Gd2B4O9 in P-1 by DFT (r2SCAN) => largest spin moment within a sphere 6.88 μB
Ta3SBr4Cl3 in P3m1 by r2SCAN+rVV10 => electron mass (in the ab plane) 5.4 m_e, electron mass (along c) 1.7 m_e
NbTlK2O4 in Fmm2 by DFT (r2SCAN) => hole mass (along b) 1.3 m_e, hole mass (along c) 2.8 m_e, hole mass (along a) 3.0 m_e
Nd2O4 in C2/m by r2SCAN shifted to the HSE06 gap => refractive index at 589 nm (at 42° from c) 1.95, refractive index at 589 nm (along b) 1.96, refractive index at 589 nm (at 35° from a) 2.06